First-principles data

Q: What does HSE06 give for Se on Si's site in diamond cubic Si (space group Fd-3m) (charge +1, spin 1/2, about Td symmetry, nucleus: Si with 4 Si at 2.35 to 2.36 Å, 3.71 Å from the atom with the most spin, mean of 12 alike) (remark: the isotropic part lacks core polarization)?
A: The ²⁹Si principal hyperfine coupling constant (smallest in magnitude) is -8.45 MHz, the ²⁹Si principal hyperfine coupling constant (intermediate in magnitude) is -9.11 MHz and the ²⁹Si principal hyperfine coupling constant of largest magnitude is -10.4 MHz.